Relaxed structures from a DFT study of Nb on Ag's site at the 1/2⟨110⟩ edge dislocation in Ag (Fm-3m)

They can include metastable forms and reference structures, such as a clean host or a free molecule. Learned potentials proposed many of the starting structures, and made any amorphous part.

The defect in the dipole's cell (Ag743Nb), relaxed in PBEsol with the first 500 atoms held:
744
Lattice="44.7243 0 0 0.0742 28.0606 2.4825 0 0 9.93" pbc="T T T"
Ag 2.851 1.278 0.74
Ag 17.828 1.309 0.727
Ag 5.831 1.37 0.713
Ag 8.823 1.406 0.7
Ag 11.834 1.407 0.698
Ag 14.84 1.382 0.706
Ag 26.768 0.944 0.816
Ag 29.738 0.881 0.825
Ag 32.713 0.858 0.827
Ag 35.686 0.871 0.828
Ag 38.652 0.923 0.821
Ag 41.619 1.02 0.801
Ag 23.794 1.052 0.793
Ag 44.594 1.149 0.772
Ag 20.813 1.187 0.76
Ag 2.205 8.219 0.763
Ag 18.615 8.267 0.823
Ag 4.942 8.344 0.886
Ag 15.89 8.344 0.969
Ag 7.666 8.354 1.034
Ag 10.408 8.318 1.119
Ag 13.159 8.323 1.093
Ag 7.291 3.689 1.427
Ag 10.323 3.689 1.405
Ag 13.361 3.683 1.412
Ag 16.388 3.652 1.448
Ag 22.384 3.413 1.539
Ag 1.283 3.509 1.516
Ag 19.396 3.549 1.497
Ag 4.277 3.631 1.471
Ag 36.99 10.206 1.524
Ag 39.812 10.262 1.542
Ag 28.304 3.215 1.581
Ag 31.247 3.175 1.585
Ag 34.188 3.17 1.587
Ag 37.128 3.201 1.586
Ag 25.353 3.294 1.567
Ag 40.073 3.27 1.574
Ag 43.03 3.377 1.551
Ag 42.62 10.367 1.566
Ag 0.684 10.513 1.605
Ag 39.712 17.345 1.584
Ag 3.462 10.659 1.667
Ag 6.243 10.733 1.748
Ag 17.342 10.686 1.708
Ag 42.49 17.479 1.653
Ag 0.55 17.631 1.697
Ag 3.353 17.748 1.724
Ag 6.171 17.817 1.743
Ag 14.646 17.824 1.748
Ag 9.02 10.729 1.817
Ag 11.79 10.718 1.832
Ag 14.562 10.723 1.789
Ag 8.997 17.844 1.758
Ag 11.822 17.844 1.761
Ag 8.808 5.973 2.09
Ag 11.844 5.965 2.076
Ag 14.892 5.957 2.115
Ag 17.975 5.896 2.209
Ag 5.738 5.956 2.161
Ag 41.464 5.625 2.344
Ag 23.972 5.651 2.331
Ag 44.409 5.737 2.311
Ag 21.005 5.773 2.288
Ag 2.676 5.865 2.253
Ag 29.819 5.511 2.363
Ag 32.726 5.492 2.366
Ag 35.631 5.503 2.367
Ag 38.542 5.545 2.361
Ag 26.904 5.562 2.354
Ag 38.371 12.588 2.378
Ag 41.173 12.672 2.41
Ag 43.964 12.809 2.443
Ag 7.437 27.154 2.445
Ag 10.408 27.176 2.444
Ag 13.383 27.163 2.445
Ag 2.026 12.96 2.481
Ag 4.818 13.067 2.527
Ag 40.976 19.775 2.482
Ag 40.269 26.726 2.541
Ag 43.249 26.849 2.509
Ag 1.503 26.981 2.479
Ag 19.326 27.015 2.471
Ag 4.472 27.089 2.455
Ag 16.354 27.112 2.452
Ag 7.614 13.105 2.576
Ag 10.404 13.104 2.605
Ag 13.193 13.098 2.594
Ag 15.985 13.076 2.55
Ag 43.745 19.926 2.555
Ag 1.839 20.052 2.575
Ag 4.688 20.14 2.578
Ag 7.549 20.188 2.581
Ag 10.413 20.203 2.584
Ag 13.275 20.193 2.583
Ag 34.289 26.625 2.573
Ag 37.287 26.649 2.564
Ag 1.36 1.215 3.238
Ag 4.34 1.331 3.207
Ag 19.32 1.252 3.226
Ag 7.325 1.394 3.187
Ag 10.328 1.41 3.181
Ag 13.339 1.399 3.183
Ag 16.335 1.353 3.197
Ag 34.17 7.833 3.171
Ag 37.033 7.854 3.174
Ag 39.893 7.911 3.177
Ag 42.737 8.008 3.181
Ag 0.821 8.142 3.21
Ag 39.749 14.986 3.238
Ag 28.253 0.907 3.305
Ag 31.225 0.865 3.309
Ag 34.2 0.86 3.31
Ag 37.169 0.891 3.308
Ag 25.282 0.993 3.289
Ag 40.134 0.966 3.295
Ag 22.304 1.118 3.26
Ag 43.105 1.082 3.269
Ag 19.987 8.192 3.252
Ag 3.578 8.291 3.299
Ag 42.539 15.107 3.282
Ag 0.601 15.26 3.319
Ag 17.251 8.322 3.375
Ag 6.304 8.363 3.445
Ag 3.395 15.386 3.351
Ag 6.198 15.457 3.383
Ag 9.004 15.478 3.409
Ag 11.808 15.476 3.415
Ag 14.612 15.46 3.395
Ag 0.195 22.325 3.434
Ag 3.134 22.431 3.405
Ag 6.052 22.502 3.391
Ag 8.961 22.537 3.387
Ag 11.866 22.54 3.388
Ag 14.774 22.515 3.392
Ag 14.527 8.338 3.522
Ag 41.941 22.197 3.485
Ag 9.034 8.334 3.572
Ag 11.785 8.315 3.603
Ag 38.895 22.092 3.571
Ag 5.781 3.67 3.93
Ag 8.806 3.692 3.894
Ag 11.843 3.686 3.887
Ag 14.876 3.675 3.91
Ag 23.871 3.349 4.037
Ag 41.549 3.32 4.047
Ag 44.516 3.442 4.017
Ag 20.892 3.481 4.002
Ag 2.778 3.575 3.977
Ag 17.894 3.609 3.955
Ag 38.402 10.228 4.015
Ag 41.218 10.309 4.035
Ag 26.83 3.249 4.058
Ag 29.776 3.19 4.066
Ag 32.718 3.168 4.068
Ag 35.658 3.181 4.069
Ag 38.599 3.23 4.064
Ag 44.016 10.436 4.065
Ag 2.073 10.59 4.115
Ag 41.101 17.405 4.104
Ag 4.852 10.708 4.189
Ag 15.952 10.715 4.233
Ag 43.88 17.557 4.16
Ag 1.949 17.695 4.195
Ag 4.76 17.789 4.216
Ag 7.584 17.835 4.234
Ag 10.41 17.846 4.244
Ag 13.234 17.837 4.239
Ag 43.327 24.556 4.23
Ag 1.575 24.684 4.197
Ag 4.529 24.784 4.176
Ag 7.472 24.844 4.168
Ag 16.298 24.805 4.175
Ag 10.412 24.866 4.168
Ag 13.353 24.854 4.169
Ag 7.633 10.738 4.27
Ag 10.406 10.721 4.314
Ag 13.175 10.72 4.3
Ag 37.328 24.352 4.319
Ag 40.337 24.427 4.273
Ag 16.433 5.937 4.64
Ag 7.278 5.972 4.6
Ag 10.327 5.968 4.559
Ag 13.363 5.963 4.571
Ag 19.499 5.839 4.736
Ag 4.199 5.92 4.693
Ag 28.363 5.532 4.842
Ag 31.273 5.498 4.847
Ag 34.178 5.494 4.849
Ag 37.086 5.52 4.848
Ag 25.441 5.602 4.827
Ag 40.001 5.581 4.837
Ag 22.495 5.708 4.795
Ag 42.932 5.678 4.812
Ag 1.173 5.801 4.769
Ag 39.773 12.623 4.877
Ag 42.57 12.736 4.909
Ag 0.633 12.886 4.944
Ag 39.609 19.711 4.902
Ag 2.988 27.04 4.948
Ag 5.954 27.127 4.931
Ag 14.869 27.143 4.93
Ag 17.839 27.069 4.942
Ag 8.922 27.17 4.926
Ag 11.896 27.174 4.927
Ag 3.421 13.022 4.986
Ag 6.216 13.094 5.035
Ag 42.354 19.851 5.01
Ag 38.779 26.68 5.037
Ag 41.759 26.784 5.008
Ag 44.739 26.916 4.976
Ag 20.815 26.952 4.968
Ag 9.01 13.107 5.078
Ag 11.798 13.101 5.087
Ag 14.588 13.092 5.058
Ag 0.425 19.994 5.052
Ag 3.261 20.101 5.06
Ag 6.118 20.168 5.062
Ag 8.981 20.199 5.065
Ag 11.844 20.201 5.067
Ag 14.705 20.178 5.064
Ag 35.791 26.632 5.053
Ag 44.594 1.149 5.736
Ag 20.813 1.187 5.725
Ag 2.851 1.278 5.705
Ag 17.828 1.309 5.692
Ag 5.831 1.37 5.678
Ag 8.823 1.406 5.665
Ag 11.834 1.407 5.663
Ag 14.84 1.382 5.671
Ag 35.602 7.84 5.655
Ag 38.464 7.878 5.658
Ag 41.318 7.954 5.66
Ag 44.147 8.07 5.673
Ag 2.206 8.219 5.728
Ag 41.145 15.039 5.744
Ag 26.768 0.944 5.781
Ag 29.738 0.881 5.79
Ag 32.713 0.858 5.792
Ag 35.686 0.87 5.793
Ag 38.651 0.923 5.786
Ag 41.619 1.02 5.766
Ag 23.794 1.052 5.758
Ag 18.615 8.267 5.788
Ag 43.932 15.184 5.784
Ag 1.997 15.329 5.818
Ag 4.796 15.429 5.849
Ag 4.942 8.344 5.851
Ag 15.89 8.344 5.934
Ag 7.601 15.472 5.88
Ag 10.407 15.479 5.898
Ag 13.21 15.471 5.89
Ag 43.437 22.262 5.939
Ag 1.668 22.382 5.9
Ag 4.594 22.471 5.879
Ag 7.507 22.523 5.871
Ag 10.414 22.542 5.87
Ag 13.32 22.531 5.872
Ag 16.231 22.489 5.879
Ag 7.666 8.354 5.999
Ag 40.428 22.137 6.005
Ag 10.408 8.318 6.084
Ag 13.159 8.323 6.058
Ag 4.277 3.631 6.436
Ag 7.291 3.689 6.392
Ag 10.324 3.689 6.37
Ag 13.361 3.683 6.378
Ag 16.388 3.652 6.413
Ag 28.304 3.215 6.546
Ag 25.353 3.294 6.532
Ag 40.073 3.27 6.54
Ag 22.384 3.413 6.504
Ag 43.03 3.377 6.516
Ag 1.283 3.509 6.481
Ag 19.396 3.549 6.462
Ag 36.99 10.206 6.489
Ag 39.812 10.262 6.507
Ag 42.62 10.367 6.531
Ag 39.712 17.345 6.549
Ag 31.247 3.175 6.55
Ag 34.188 3.17 6.552
Ag 37.128 3.201 6.55
Ag 0.684 10.512 6.57
Ag 3.462 10.659 6.632
Ag 42.49 17.479 6.618
Ag 8.942 24.859 6.65
Ag 6.243 10.733 6.713
Ag 17.343 10.687 6.673
Ag 0.55 17.631 6.662
Ag 3.353 17.748 6.689
Ag 6.171 17.817 6.708
Ag 8.997 17.844 6.723
Ag 11.822 17.844 6.725
Ag 14.646 17.824 6.713
Ag 41.834 24.489 6.733
Ag 0.092 24.622 6.695
Ag 3.054 24.738 6.667
Ag 6.001 24.819 6.653
Ag 14.825 24.834 6.654
Ag 17.773 24.765 6.664
Ag 11.883 24.864 6.651
Ag 9.02 10.73 6.781
Ag 11.79 10.718 6.797
Ag 14.563 10.723 6.754
Ag 38.835 24.379 6.779
Ag 11.843 5.965 7.041
Ag 5.738 5.956 7.126
Ag 8.807 5.973 7.055
Ag 14.893 5.957 7.08
Ag 2.676 5.865 7.218
Ag 17.974 5.896 7.174
Ag 29.819 5.511 7.328
Ag 32.726 5.492 7.331
Ag 35.631 5.503 7.332
Ag 38.542 5.546 7.326
Ag 26.904 5.562 7.319
Ag 41.464 5.625 7.309
Ag 23.972 5.651 7.296
Ag 44.409 5.737 7.276
Ag 21.005 5.773 7.252
Ag 38.371 12.589 7.343
Ag 41.173 12.673 7.375
Ag 43.964 12.809 7.408
Ag 2.026 12.96 7.446
Ag 40.976 19.775 7.447
Ag 1.503 26.981 7.444
Ag 19.326 27.015 7.436
Ag 4.472 27.089 7.42
Ag 16.354 27.112 7.416
Ag 7.437 27.154 7.41
Ag 10.408 27.176 7.409
Ag 13.383 27.163 7.411
Ag 4.818 13.067 7.492
Ag 7.614 13.105 7.541
Ag 15.985 13.076 7.515
Ag 43.745 19.926 7.52
Ag 1.839 20.052 7.54
Ag 4.688 20.14 7.543
Ag 7.549 20.188 7.546
Ag 10.413 20.203 7.549
Ag 13.275 20.193 7.548
Ag 34.289 26.625 7.538
Ag 37.287 26.649 7.529
Ag 40.269 26.726 7.506
Ag 43.249 26.849 7.474
Ag 10.404 13.104 7.57
Ag 13.192 13.098 7.559
Ag 10.327 1.41 8.146
Ag 13.339 1.398 8.148
Ag 34.17 7.833 8.136
Ag 37.033 7.854 8.139
Ag 39.893 7.911 8.141
Ag 42.737 8.008 8.146
Ag 22.304 1.118 8.225
Ag 43.105 1.082 8.234
Ag 1.36 1.215 8.203
Ag 4.34 1.331 8.172
Ag 19.32 1.252 8.191
Ag 7.325 1.394 8.152
Ag 16.335 1.353 8.162
Ag 0.821 8.142 8.175
Ag 19.987 8.192 8.217
Ag 39.749 14.986 8.203
Ag 42.539 15.107 8.247
Ag 28.253 0.907 8.27
Ag 31.225 0.865 8.274
Ag 34.2 0.86 8.275
Ag 37.169 0.891 8.273
Ag 25.282 0.993 8.254
Ag 40.134 0.966 8.26
Ag 3.578 8.291 8.264
Ag 17.251 8.322 8.34
Ag 0.601 15.26 8.284
Ag 3.395 15.386 8.316
Ag 6.198 15.457 8.348
Ag 6.304 8.363 8.41
Ag 9.004 15.478 8.374
Ag 11.808 15.476 8.38
Ag 14.612 15.46 8.36
Ag 41.941 22.198 8.45
Ag 0.196 22.325 8.399
Ag 3.134 22.43 8.37
Ag 6.052 22.502 8.356
Ag 8.961 22.537 8.352
Ag 11.866 22.54 8.353
Ag 14.774 22.515 8.357
Ag 9.034 8.333 8.537
Ag 14.527 8.338 8.487
Ag 38.895 22.092 8.536
Ag 11.785 8.315 8.568
Ag 2.778 3.575 8.942
Ag 17.894 3.609 8.92
Ag 5.782 3.67 8.895
Ag 8.805 3.692 8.86
Ag 11.843 3.686 8.852
Ag 14.877 3.675 8.874
Ag 26.83 3.249 9.023
Ag 29.776 3.19 9.031
Ag 32.718 3.168 9.033
Ag 35.658 3.181 9.034
Ag 38.599 3.23 9.029
Ag 23.871 3.349 9.002
Ag 41.55 3.319 9.012
Ag 44.516 3.442 8.982
Ag 20.893 3.481 8.967
Ag 38.402 10.228 8.98
Ag 41.218 10.309 9
Ag 44.016 10.436 9.03
Ag 2.073 10.59 9.08
Ag 41.101 17.405 9.068
Ag 43.88 17.557 9.124
Ag 4.529 24.783 9.141
Ag 7.472 24.844 9.133
Ag 16.298 24.805 9.14
Ag 10.413 24.866 9.133
Ag 13.353 24.854 9.134
Ag 4.852 10.708 9.154
Ag 7.633 10.737 9.235
Ag 15.952 10.715 9.198
Ag 1.949 17.695 9.159
Ag 4.761 17.789 9.18
Ag 7.584 17.835 9.198
Ag 10.41 17.847 9.208
Ag 13.234 17.837 9.203
Ag 40.337 24.427 9.238
Ag 43.327 24.556 9.195
Ag 1.575 24.684 9.162
Ag 10.405 10.721 9.279
Ag 13.175 10.721 9.265
Ag 37.328 24.352 9.284
Ag 10.328 5.968 9.524
Ag 13.363 5.963 9.535
Ag 16.434 5.937 9.606
Ag 7.278 5.973 9.566
Ag 1.173 5.801 9.734
Ag 19.5 5.839 9.701
Ag 4.199 5.92 9.658
Ag 28.363 5.532 9.807
Ag 31.273 5.498 9.812
Ag 34.178 5.494 9.814
Ag 37.086 5.52 9.813
Ag 25.441 5.602 9.792
Ag 40.001 5.581 9.802
Ag 22.495 5.708 9.76
Ag 42.932 5.678 9.777
Ag 39.773 12.623 9.842
Ag 42.57 12.736 9.874
Ag 0.633 12.886 9.909
Ag 39.609 19.711 9.866
Ag 44.739 26.916 9.94
Ag 2.988 27.04 9.912
Ag 20.815 26.952 9.932
Ag 5.954 27.127 9.895
Ag 14.869 27.143 9.894
Ag 17.839 27.069 9.906
Ag 8.921 27.17 9.89
Ag 11.896 27.174 9.892
Ag 3.421 13.022 9.951
Ag 6.216 13.094 10
Ag 9.01 13.106 10.043
Ag 14.588 13.092 10.023
Ag 42.354 19.851 9.974
Ag 0.425 19.994 10.016
Ag 3.261 20.101 10.024
Ag 6.118 20.168 10.026
Ag 8.981 20.199 10.029
Ag 11.844 20.201 10.031
Ag 14.705 20.178 10.028
Ag 35.791 26.632 10.017
Ag 38.779 26.68 10.001
Ag 41.759 26.784 9.972
Ag 11.798 13.101 10.052
Ag 35.602 7.84 10.62
Ag 38.464 7.878 10.623
Ag 41.318 7.954 10.625
Ag 44.147 8.07 10.638
Ag 41.145 15.039 10.708
Ag 43.932 15.184 10.748
Ag 1.997 15.329 10.782
Ag 4.796 15.429 10.813
Ag 7.601 15.472 10.844
Ag 4.595 22.471 10.843
Ag 7.507 22.523 10.835
Ag 10.414 22.542 10.834
Ag 13.32 22.531 10.836
Ag 16.231 22.489 10.843
Ag 10.406 15.479 10.862
Ag 13.21 15.471 10.854
Ag 43.437 22.262 10.903
Ag 1.668 22.382 10.864
Ag 40.428 22.137 10.969
Ag 3.054 24.739 11.631
Ag 6.002 24.819 11.617
Ag 14.825 24.834 11.618
Ag 17.773 24.765 11.628
Ag 8.943 24.859 11.614
Ag 11.883 24.864 11.615
Ag 38.835 24.379 11.743
Ag 41.834 24.489 11.697
Ag 0.092 24.622 11.659
Ag 21.37 8.112 0.733
Ag 28.516 10.224 1.528
Ag 31.34 10.191 1.512
Ag 34.164 10.189 1.512
Ag 25.703 10.292 1.552
Ag 22.902 10.405 1.584
Ag 20.122 10.563 1.635
Ag 25.837 17.377 1.582
Ag 23.052 17.517 1.643
Ag 20.269 17.664 1.699
Ag 17.465 17.768 1.725
Ag 30.03 19.699 2.215
Ag 32.778 19.72 2.153
Ag 35.523 19.694 2.203
Ag 32.759 12.558 2.338
Ag 35.566 12.558 2.349
Ag 38.249 19.675 2.344
Ag 27.154 12.609 2.388
Ag 29.957 12.569 2.352
Ag 24.356 12.707 2.42
Ag 27.302 19.703 2.355
Ag 21.569 12.855 2.456
Ag 18.779 12.995 2.499
Ag 24.572 19.809 2.487
Ag 25.292 26.756 2.535
Ag 22.303 26.887 2.504
Ag 21.8 19.96 2.551
Ag 18.982 20.08 2.573
Ag 16.134 20.155 2.578
Ag 31.278 26.631 2.573
Ag 28.275 26.669 2.56
Ag 31.308 7.836 3.171
Ag 25.595 7.933 3.178
Ag 28.447 7.867 3.172
Ag 22.768 8.041 3.196
Ag 31.374 14.934 3.155
Ag 34.163 14.928 3.153
Ag 36.955 14.932 3.189
Ag 25.788 15.016 3.238
Ag 28.582 14.951 3.188
Ag 22.998 15.146 3.286
Ag 20.209 15.296 3.323
Ag 17.414 15.406 3.36
Ag 20.63 22.358 3.433
Ag 17.692 22.455 3.403
Ag 23.609 22.232 3.482
Ag 26.654 22.115 3.575
Ag 29.729 22.069 3.656
Ag 32.778 22.069 3.679
Ag 35.817 22.061 3.654
Ag 32.771 17.315 3.922
Ag 35.544 17.301 3.949
Ag 27.108 10.244 4.024
Ag 29.927 10.203 4.001
Ag 32.751 10.191 3.992
Ag 35.578 10.193 3.999
Ag 24.3 10.34 4.049
Ag 27.223 17.332 4.029
Ag 30.01 17.309 3.959
Ag 38.321 17.309 4.025
Ag 21.511 10.485 4.089
Ag 24.435 17.438 4.098
Ag 18.732 10.633 4.151
Ag 21.665 17.593 4.159
Ag 18.868 17.723 4.194
Ag 16.057 17.801 4.22
Ag 22.226 24.588 4.226
Ag 19.252 24.716 4.192
Ag 31.258 24.346 4.346
Ag 34.299 24.344 4.348
Ag 28.23 24.375 4.315
Ag 25.217 24.461 4.269
Ag 31.4 19.713 4.649
Ag 34.153 19.713 4.646
Ag 28.555 12.585 4.848
Ag 31.359 12.56 4.826
Ag 34.163 12.554 4.822
Ag 36.969 12.567 4.846
Ag 28.664 19.687 4.762
Ag 36.887 19.674 4.75
Ag 25.754 12.651 4.883
Ag 22.96 12.775 4.922
Ag 25.942 19.736 4.91
Ag 20.174 12.929 4.958
Ag 17.383 13.044 5.007
Ag 23.194 19.884 5.008
Ag 20.398 20.026 5.049
Ag 26.783 26.703 5.035
Ag 23.797 26.819 5.002
Ag 17.56 20.123 5.058
Ag 29.774 26.644 5.052
Ag 32.782 26.624 5.056
Ag 29.98 14.937 5.649
Ag 32.771 14.93 5.631
Ag 35.558 14.926 5.65
Ag 29.875 7.848 5.654
Ag 32.741 7.83 5.651
Ag 27.019 7.892 5.66
Ag 24.178 7.982 5.667
Ag 21.369 8.111 5.697
Ag 27.185 14.969 5.694
Ag 38.353 14.95 5.695
Ag 24.39 15.071 5.743
Ag 21.602 15.222 5.786
Ag 18.812 15.358 5.825
Ag 16.013 15.439 5.86
Ag 22.116 22.294 5.936
Ag 19.158 22.41 5.898
Ag 25.123 22.17 6.004
Ag 28.192 22.088 6.096
Ag 37.353 22.067 6.1
Ag 31.255 22.067 6.154
Ag 34.294 22.064 6.158
Ag 31.392 17.312 6.422
Ag 34.157 17.309 6.407
Ag 28.516 10.223 6.492
Ag 31.342 10.185 6.477
Ag 34.164 10.189 6.476
Ag 25.703 10.29 6.516
Ag 22.9 10.399 6.548
Ag 28.611 17.31 6.475
Ag 36.931 17.296 6.466
Ag 25.829 17.369 6.547
Ag 20.122 10.564 6.599
Ag 23.05 17.514 6.622
Ag 20.268 17.664 6.658
Ag 17.465 17.768 6.691
Ag 23.719 24.523 6.729
Ag 20.737 24.655 6.688
Ag 32.778 24.345 6.832
Ag 35.816 24.342 6.819
Ag 26.721 24.4 6.778
Ag 29.742 24.353 6.817
Ag 32.776 19.718 7.114
Ag 30.032 19.706 7.175
Ag 35.524 19.691 7.17
Ag 27.154 12.611 7.35
Ag 29.96 12.562 7.315
Ag 32.761 12.556 7.303
Ag 35.564 12.558 7.314
Ag 27.303 19.69 7.326
Ag 38.249 19.676 7.309
Ag 24.353 12.699 7.383
Ag 21.568 12.853 7.422
Ag 24.57 19.808 7.448
Ag 18.78 12.997 7.464
Ag 21.802 19.96 7.518
Ag 18.98 20.079 7.537
Ag 16.133 20.155 7.544
Ag 31.276 26.629 7.538
Ag 28.276 26.665 7.527
Ag 25.292 26.753 7.501
Ag 22.305 26.885 7.468
Ag 31.307 7.837 8.136
Ag 25.596 7.934 8.144
Ag 28.447 7.869 8.138
Ag 31.374 14.932 8.117
Ag 34.162 14.928 8.119
Ag 22.769 8.042 8.161
Ag 36.953 14.932 8.153
Ag 25.786 15.018 8.201
Ag 28.583 14.954 8.153
Ag 22.998 15.143 8.248
Ag 20.212 15.297 8.29
Ag 17.415 15.406 8.325
Ag 23.608 22.233 8.449
Ag 20.63 22.358 8.394
Ag 17.692 22.455 8.369
Ag 26.655 22.113 8.535
Ag 29.736 22.077 8.62
Ag 32.77 22.066 8.643
Ag 35.817 22.06 8.619
Ag 30.01 17.31 8.919
Ag 32.792 17.313 8.888
Ag 35.553 17.3 8.915
Ag 29.926 10.206 8.966
Ag 32.752 10.187 8.958
Ag 35.578 10.193 8.964
Ag 24.301 10.344 9.014
Ag 27.108 10.251 8.987
Nb 27.223 17.339 8.992
Ag 38.327 17.309 8.99
Ag 21.51 10.481 9.054
Ag 18.732 10.634 9.116
Ag 24.433 17.437 9.068
Ag 21.644 17.595 9.124
Ag 18.859 17.723 9.16
Ag 16.051 17.802 9.185
Ag 25.22 24.453 9.235
Ag 22.223 24.592 9.19
Ag 19.251 24.716 9.157
Ag 34.296 24.341 9.311
Ag 28.228 24.368 9.282
Ag 31.263 24.352 9.314
Ag 31.401 19.713 9.616
Ag 34.15 19.71 9.609
Ag 28.669 19.685 9.731
Ag 36.886 19.674 9.716
Ag 28.555 12.587 9.816
Ag 31.36 12.559 9.788
Ag 34.164 12.554 9.79
Ag 36.969 12.567 9.809
Ag 25.755 12.656 9.85
Ag 22.96 12.775 9.885
Ag 20.173 12.929 9.926
Ag 25.939 19.738 9.873
Ag 17.383 13.045 9.971
Ag 23.195 19.887 9.976
Ag 20.398 20.025 10.012
Ag 17.562 20.123 10.024
Ag 29.773 26.642 10.017
Ag 32.785 26.626 10.021
Ag 26.782 26.701 9.999
Ag 23.8 26.815 9.965
Ag 29.876 7.85 10.619
Ag 32.74 7.831 10.617
Ag 27.019 7.896 10.623
Ag 24.178 7.985 10.632
Ag 29.982 14.936 10.617
Ag 32.769 14.931 10.596
Ag 35.56 14.926 10.615
Ag 38.354 14.95 10.66
Ag 27.186 14.982 10.656
Ag 24.39 15.071 10.712
Ag 21.605 15.224 10.753
Ag 16.012 15.439 10.826
Ag 18.812 15.359 10.789
Ag 22.114 22.296 10.9
Ag 19.16 22.41 10.862
Ag 25.116 22.176 10.973
Ag 28.199 22.091 11.068
Ag 31.25 22.067 11.121
Ag 34.292 22.064 11.119
Ag 37.353 22.067 11.066
Ag 28.617 17.318 11.438
Ag 31.392 17.316 11.372
Ag 34.158 17.309 11.38
Ag 36.931 17.297 11.43
Ag 26.721 24.401 11.746
Ag 23.715 24.53 11.695
Ag 20.737 24.655 11.654
Ag 32.778 24.344 11.797
Ag 35.816 24.342 11.783
Ag 29.743 24.356 11.786
